First-principles data

Task: estimate the HSE06-D3(BJ)//r2SCAN+rVV10 result for the etch step (*Ge)SiHCl2 + HCl(g) → *GeH + SiHCl3(g) (HCl breaking the last Si-Ge back bond) on H/Ge(111) at a coverage of one H on every top-layer Ge atom (cell area 1.25 nm²) (remark: not checked against measurements).
Answer: energy of adsorption before reaction (negative = favourable) -0.24 eV, reaction energy ΔEr (free reactants → free products) -0.20 eV, relative energy of the adsorbed product state (separated reactants = 0) -0.60 eV and energy required to desorb the volatile reaction product 0.40 eV